trigonal yttrium oxyfluoride, carbon atom occupying a fluorine lattice site
functional: r²SCAN
distance from the C atom to its nearest neighbour, Y (charge -3): 2.21 Å
displacement of the C atom from the lattice site (charge -3): 0.04 Å